Simulation summary

With DFT-r2SCAN, we obtain for an erbium dopant on a boron site in zinc-blende BN a Bader charge on Er for defect charge state q = 0 of 1.79 e.
With optB88-vdW//rev-vdW-DF2, we obtain for CHCHCHCHCHCO* → CHCHCHCHCH* + CO* on Rh(100) (remark: not checked against measurements) an energy change of the surface reaction, each species adsorbed on its own of -0.44 eV.
With harmonic transition-state theory on rev-vdW-DF2, we obtain for the reaction Al(CH3)2Cl* → Al(CH3)Cl* + CH3* on Al-terminated RuAl(100) precovered with 2.5 (EtCp) per nm² (slab cell with a surface area of 1.61 nm²) (remark: this method missed its lab check on clean surfaces' barriers; the barrier may be too high, as the path starts above the reactants' lowest state; the saddle has no imaginary mode on a rigid slab; the layer rearranges into a higher form than its reference, and a lower one may exist; the search may have missed a lower arrangement of the layer; may be too fast, as any rise to the separated fragments isn't counted) a log10 of the forward rate coefficient in s⁻¹ at 200 °C of 3.5, a log10 of the forward rate coefficient in s⁻¹ at 300 °C of 5.1, a log10 of the forward rate coefficient in s⁻¹ at 400 °C of 6.2 and a log10(s_r) at 300 °C, with s_r the reactive sticking coefficient without blocking by the layer of -8.0.
With DFT-r2SCAN, we obtain for vacancy-mediated migration of beryllium in NbC (niobium carbide) [Fm-3m] (substitutional on the C site, paired with V_C) a net atomic charge of Be from Bader analysis, lowest-energy state of 0.14 e, a magnetic moment of Be in the lowest-energy state of 0 Bohr magnetons, a defect-induced volume change upon relaxation, lowest-energy state of 2.4 Å³ and a shortest Be–Nb interatomic distance in the most stable configuration of 2.24 angstrom.
Calculations on the band of the antisymmetric C-H stretch of CH3 bonded to N (the 2nd highest in wavenumber of 3 such; 4 modes per cell) at the reacting site after the step N-H* + Hf(NMe2)4 → N-Hf(NMe2)3* + HNMe2 on amorphous Si3N4 surface terminated with 4.3 NH2 and 4.3 NH groups per nm² (1.2 nm² per periodic cell) with r2SCAN+rVV10 (remark: such values missed their lab check in r2SCAN+rVV10; one small patch, and a learned potential made the glass; the product may have lower forms) yield a ν̃_harm of the band's lowest-wavenumber component of 3029 cm-1, a harmonic wavenumber of the highest mode in the band of 3060 cm-1, a harmonic vibrational frequency for an electric field normal to the surface of 3056 cm-1 and a harmonic frequency for in-plane polarization of 3037 cm-1.
With DFT-r2SCAN, we obtain for an O atom (bonded to 3 In; 3.47 Å from the defect) at an O vacancy with one H 2.5 Å away (charge -1; as H on metal; the missing O was bonded to 2 In and 1 Ga; the metals nearest to the vacant site are In at 1.4 Å, Ga at 1.6 Å, In at 2.2 Å, In at 3.2 Å and In at 3.5 Å) in amorphous In-Ga-Zn oxide (In:Ga:Zn = 10:1:1) (remark: such values missed their lab check; a learned potential made the glass; metals trap two of the electrons, and in HSE06 such forms are almost never as stable as charge +1) a C_Q(¹⁷O) of 4.59 MHz and an electric field gradient asymmetry parameter of 0.80.
With ωB97M-V//r2SCAN+rVV10, we obtain for W(NtBu)2(NMe2)2 adsorbed on fluorinated bixbyite Y2O3(111), with 3.1 bridging F per nm² (intact molecule, surface coverage 0.52 nm^-2) (remark: not checked against measurements) a binding energy to the surface (negative if bound) of -2.38 eV.
Calculations on an O atom (bonded to 1 In, 1 Ga and 2 Zn; 2.88 Å from the defect) at an O vacancy holding one H (charge +1; as H on metal; the missing O was bonded to 1 In, 1 Ga and 1 Zn; nearest metals Ga at 2.1 Å, Zn at 2.1 Å, In at 2.7 Å, Ga at 2.7 Å and Zn at 3.1 Å) in a-InGaZnO (In:Ga:Zn = 1:4:1) with DFT-r2SCAN (remark: such values missed their lab check; a learned potential made the glass) yield a C_Q(¹⁷O) of 1.72 MHz and an electric field gradient asymmetry parameter of 0.86.
With DFT-r2SCAN, we obtain for La on Hf's site in a stack of monoclinic HfO2(010) between Mo(110) electrodes (8.0 Å from the electrode's outer plane at interface 1, in the monoclinic HfO2, at a site bonded to 7 O, 9.4×10¹³ per cm²) (remark: one site in one model) a stable charge state for E_F at the electrode Fermi level of -1 e, a change in the electrode's Bader electron count caused by the defect of -0.23, a lanthanum Bader charge of 2.14 e and a length of the shortest bond formed by the La atom, with O of 2.230 angstrom.
With DFT-PBEsol, we obtain for NbN (niobium nitride) [Fm-3m] (uniaxial deformation normal to the (111) planes, Poisson effect suppressed) (remark: in r2SCAN the structure is unstable, or nearly so, even before it's strained) a true stress σ at a tensile strain of 18% of 49.6 GPa, a true stress σ at a tensile strain of 21% of 54.9 GPa, a true stress σ at a tensile strain of 24% of 60.3 GPa, a true stress σ at a tensile strain of 27% of 65.3 GPa, a true stress σ at a tensile strain of 30% of 70.0 GPa and a true stress σ at a tensile strain of 33% of 74.1 GPa.
Calculations on H2 adsorbed on Si-terminated Mo3Si(110) precovered with 8.9 Cl per nm² (1.35 nm² cell) with r2SCAN+rVV10//rev-vdW-DF2 (remark: the same calculation in rev-vdW-DF2 missed its lab check on clean surfaces; it binds differently on the clean surface) yield a weakening of adsorption relative to the clean surface (positive if weaker) of 0.40 eV.
Calculations on the reaction Si-Si + H2S → Si-SH + H-Si of one molecule with one Si-Si bond in hydrogenated amorphous Si network (H12Si108) in which 10% of the atoms are H (scission of a representative 2.36 Å Si–Si bond, attacked end attached to 4 Si, leaving end to 4 Si at 88°, 102° and 111° relative to the scissile bond) with transition-state theory on r2SCAN+rVV10 (remark: not checked against measurements; a learned potential made the glass; other bonds change too; may be several orders of magnitude too high; includes the molecule's move from another atom, where it may react more easily; no tunnelling or back reaction) yield a log10(k/s⁻¹) at 25 °C, with the molecule already next to the bond of 7.4.
With DFT-HSE06, we obtain for La on Hf's site next to Si on Hf's site in HfSiO4 [I41/amd] (charge -2, spin 1/2, about C1 symmetry, nucleus: O with 1 Si at 1.63 Å and 1 Hf at 2.09 Å, 2.2 Å from the atom with the most spin) an oxygen-17 hyperfine interaction tensor eigenvalue closest to zero of -35.1 MHz, an oxygen-17 hyperfine interaction tensor eigenvalue with the middle absolute value of -35.2 MHz, a ¹⁷O principal hyperfine coupling constant (largest in magnitude) of -60.1 MHz and a core-polarization contribution to the ¹⁷O isotropic hyperfine coupling constant of 6.04 MHz.
Calculations on an ordered monolayer of the phosphonic acid C18H39O3P (R-PO(OH)2 → RPO3H* + ½ H2, R = octadecyl) on bare Ni(111) substrate (Γ = 4.81 molecules nm⁻², 1/cell) with rev-vdW-DF2 (remark: this kind of calculation missed its lab check; such tilts were far too large) yield a chain tilt with respect to the substrate normal of 31 degrees.
With harmonic transition-state theory on RPBE//rev-vdW-DF2, we obtain for cleavage of SiH2I2* into SiHI2* + H* on a CoSi2(111) slab terminated by Si and pre-covered by 0.7 iPr-dad per nm² (1.49 nm² cell, iPr-dad: 1,4-diisopropyl-1,4-diazabutadiene) (remark: the saddle is mainly another motion than the bond's breaking) a log₁₀(k_−1/s⁻¹), reverse step, per site with θ = 1 for each reacting adsorbate, T = 300 °C of 1.0 and a log10(s_r) at 300 °C, with s_r the reactive sticking coefficient without blocking by the layer of -10.2.
With PBEsol on rescaled r2SCAN geometries, we obtain for a free-standing 0.58 nm diameter [100] nanowire of PtAl2 (platinum dialuminide) [Fm-3m] (wire stoichiometry Al6Pt3, 9 atoms in the 1D unit cell) (remark: not checked against measurements) a formation energy per atom relative to the parent bulk crystal at 0 K of 1.272 eV/atom and an energy relative to bulk, normalised to the nominal surface area (T = 0 K) of 1.72 J m⁻².